Q: What does MS2 give for ordered Sr0.25Ca0.75O2 (P2) (remark: doubtful: it includes the strain energy of another functional's geometry)?
A: The energy of formation is -2.15 eV per atom.

Q: What does PET-OMat-S (machine-learned potential) give for In3GaNAs3 (P3m1) (remark: without LO-TO splitting)?
A: The top optical phonon is 468 cm⁻¹.

Q: What does HSE06 give for YBS3 (C2/m) (+1.5% biaxial strain in the (001) plane)?
A: The lattice constant a is 10.89 Å, the lattice constant b is 8.168 Å, the lattice constant c is 4.132 Å, the density is 3.544 g/cm³, the mean distance to the nearest neighbour is 2.092 Å and the shortest distance from Y to its first shell of neighbours is 2.777 Å.

Task: estimate the PBEsol result for NbAl2C2 (R-3m).
Answer: volume 11.8 Å³ per atom

Task: estimate the PET-MAD-S 1.6 (machine-learned potential) result for ordered Ba0.5Ca0.5S (R-3m).
Answer: lowest optical phonon at the zone centre (negative if imaginary) 108.3 cm⁻¹

Task: estimate the LDA result for CsRbSe (F-43m).
Answer: bulk modulus 20 GPa

Task: estimate the BEEF-vdW result for Ti2Nb2SeS (Imma) (+1.12% shear strain between [010] and [001]).
Answer: density of states within about 0.4 eV of the Fermi level 0.668 states/eV per atom, energy relative to the unstrained cell 0.150 meV/atom and shear stress 0.215 GPa

Q: What does rev-vdW-DF2 give for CaGa2Se2Te2 (Cccm)?
A: The volume is 28.9 Å³ per atom.